Computed values

Task: estimate the PBEsol+DMFT result for VH₄O₂I₂ (space group C2/m, monoclinic).
Answer: maximum PM-phase persistent d-shell moment 2.985 μ_B and highest instantaneous on-site magnetic moment of the d electrons 3.067 μ_B

Task: estimate the HSE result for the (010) surface of Be2ZnSe3 (space group Cc) (5.6 Å film).
Answer: computed direct band gap 3.178 eV

Q: What does HSE give for Cr replacing Pt in a sheet of MnPt₃O₈ (sublattice concentration 1/9)?
A: The conduction band minimum below the vacuum level is 6.78 eV.

Task: estimate the SCAN+rVV10 result for a neutral native Li interstitial in Na₂Li₂ZrO₄ (space group C2/m, monoclinic) (vs. pure elements, 27 atoms/cell) (remark: doubtful: it includes the strain energy of another functional's geometry).
Answer: ΔEf 1.47 eV

Task: estimate the HISS result for TaVGe(010) surface (space group Pnma, orthorhombic) (3.4 Å slab) (remark: doubtful: it includes the strain energy of another functional's geometry).
Answer: surface formation energy 2.78 J m-2

Task: estimate the PET-OMat-S (machine-learned potential) result for BaSr₂Fe₂O₆(101) surface (space group I4/mmm, tetragonal) (11.3 Å slab) (remark: not the ground state).
Answer: surface formation energy 0.63 J m-2

Task: estimate the r²SCAN result for NaRhS₂(112̄0) surface (space group P3̄m1, trigonal) (9.0 Å slab).
Answer: mean nearest-neighbour (NN) spacing 2.429 Å, extent of the slab's atomic coordinates along the surface normal 7.397 Å and minimum interatomic distance 2.248 Å

Task: estimate the LDA result for Ir substituting for Pt in 1T-PtSe2 (space group P-3m1) (1 in 18).
Answer: density of states within about 0.4 eV of the Fermi energy 0.239 states/eV per atom

Q: What does TM give for a (100) film of Ti2ZnAl3 (about 8 Å thick (on the ordered crystal's own axes), with Sn for the outermost Al)?
A: The workfunction is 4.44 eV.

Task: estimate the MACE-MPA-0 (machine-learned potential) result for a neutral Sb-on-In antisite (site 3 of 5) in In5GaP4Sb2 (space group P3m1) (36-atom cell, from the pure elements).
Answer: ΔEf 0.94 eV

Task: estimate the MVS result for the (001) surface of ZrIn2 (space group I41/amd) (13.6 Å film).
Answer: workfunction 3.88 eV

Q: What does GGA-PBEsol give for the neutral Cu vacancy (site 1 of 4) in Au₅Cu₇ (space group C2/m, monoclinic) (Cu-rich case, periodic cell with 36 atoms)?
A: The ΔEf is 0.83 eV.